Calculated properties

formula  functional  d(W–F) at the transition state for the bond being cleaved [angstrom]  magnitude of the TS imaginary frequency with the slab atoms held fixed [cm^-1]  net Bader charge on the adsorbate in the activated complex [e]  change in forward activation energy on including zero-point energy [eV]
bond scission of adsorbed WO₂F that gives WO₂* and F* on tungsten (110)  rev-vdW-DF2  2.59  89  -1.74  -0.02
surface reaction WF(ads) → W(ads) + F(ads) on Si-terminated t-WSi₂(112), t = tetragonal  rev-vdW-DF2  2.10  164  -0.51  -0.02